Calculated properties

With r2SCAN, we obtain for Ba3 La1 (Fm-3m) an energy of formation of 0.15 eV per atom.
Calculations on Cu3 O5 Sr2 (Cmmm) with LDA yield an energy of formation of -1.84 eV per atom.
Calculations on Al2 In1 N5 Sc2 (I4mm) with HSE06 yield an energy of formation of -1.14 eV per atom.
Calculations on Br1 Cs2 I1 Na2 Se1 (I4mm) with MACE-MPA-0 (machine-learned potential) yield an energy of formation of -1.39 eV per atom.